With r²SCAN with HSE06 band edges, we obtain for a B_Si center in diamond cubic silicon (Fd-3m) (chemical potentials referenced to the elemental phases) (remark: not checked against measurements) a formation energy with the Fermi level at midgap of 0.71 eV and a q minimizing the formation energy E_f(q) at EF = Eg/2 above the VBM of -1 e.

With rev-vdW-DF2 with HSE06 band edges, we obtain for a Bi_In center in indium gallium zinc oxide (R3m) (chemical potentials referenced to the elemental phases) (remark: not checked against measurements) a formation energy with the Fermi level at midgap of 1.58 eV and a q minimizing the formation energy E_f(q) at EF = Eg/2 above the VBM of 1 e.